Simulation summary

According to r²SCAN on HSE06 geometries, the complex formed by Al at the La position and F at the O position in hexagonal lanthana (charge 0, spin 1/2, on the O site with 6 La at a mean 2.73 Å, about C1 symmetry, nucleus: La with 7 O at 2.41 to 2.97 Å, 3.76 Å from the atom with the most spin) (remark: the cell is far too small for this state; the isotropic part lacks core polarization) has an isotropic ¹³⁹La hyperfine coupling a of 27.4 MHz and an axial ¹³⁹La hyperfine coupling b (A∥ = a + 2b) of 8.79 MHz.